{"compound": "uncovered TiN(100) compared with amorphous SiO2 having an OH density of 4.1 nm⁻²", "system": "initial uptake of trimethylgallium with no inhibitor, at 10 Pa precursor", "method": "transition-state theory on rev-vdW-DF2//r2SCAN+rVV10 (no better than guessing on published processes)", "remark": "this method missed its lab check on sticking probabilities; first steps on ideal surfaces, not a film's selectivity; one patch of a glass that a learned potential made; the limits are for a further step that takes 1 s or no time; the slab has a lower form; this approach missed its lab check on selectivity; uptake on TiN(100) may be too high", "lower-bound log₁₀ uptake-rate ratio, TiN(100)/SiO2, at 150 °C": -11.6, "lower-bound log₁₀ uptake-rate ratio, TiN(100)/SiO2, at 250 °C": -9.6, "lower-bound log₁₀ uptake-rate ratio, TiN(100)/SiO2, at 350 °C": -8.2, "upper limit of log10 of the uptake rate on TiN(100) over that on SiO2 at 150 °C": -5.6, "upper limit of log10 of the uptake rate on TiN(100) over that on SiO2 at 250 °C": -4.7, "upper limit of log10 of the uptake rate on TiN(100) over that on SiO2 at 350 °C": -4.0}